{"compound": "MnFe6Ge (manganese iron germanide)", "space_group": "P-6m2", "method": "SevenNet-0 (machine-learned potential)", "V/N [Å^3/atom]": 11.4}
{"compound": "Fe5Pt4Pd", "space_group": "Pmmm", "system": "at 12 GPa", "method": "PBEsol", "magnetic moment per atom [μ_B/atom]": 1.57}
{"compound": "NiWSb2", "space_group": "P63/mmc", "method": "PET-OMat-S (machine-learned potential)", "bulk modulus B [GPa]": 122}
{"compound": "LaYSn2Sb2O12", "space_group": "P31m", "system": "+2.25% biaxial strain in the (0001) plane, other dimensions held", "method": "r2SCAN", "electron band mass [m_0]": 0.51}
{"compound": "Co2PtNi intermetallic", "space_group": "Amm2", "system": "-1.5% isotropic strain within the (100) plane", "method": "EAM (force field)", "V/N [Å^3/atom]": 11.4}
{"compound": "Cu3AuAg2Zn8 intermetallic", "space_group": "Pm", "method": "OFR2", "theoretical bandgap energy [eV]": 0.00}
{"compound": "SnPb2Se3 (tin lead selenide)", "space_group": "P-3m1", "method": "LDA", "stiffness matrix element C44 [GPa]": 54.64, "Poisson's ratio (Hill)": 0.251, "isotropic aggregate VP [km s⁻¹]": 3.633, "transverse acoustic velocity vT in polycrystalline form [km s⁻¹]": 2.096, "θD from the mean sound velocity [K]": 232.1}
{"compound": "Pb4ZnSeTe4", "space_group": "R3m", "method": "r2SCAN", "V/N [Å^3/atom]": 40.5}